DFT results

Within r²SCAN, BaCrS2 in P4/nmm, #129 is found to have a volume per atom of 24.4 Å³ per atom.
Within r²SCAN, CaPtAl3 in Pnma, #62 is found to have a volume per atom of 19.3 Å³ per atom.
Within r²SCAN, Ti4Fe3Pt in P4/mmm, #123 is found to have a volume per atom of 14.1 Å³ per atom.
Within r²SCAN, Pd2NbIn in P4/mmm, #123 is found to have a volume per atom of 16.8 Å³ per atom.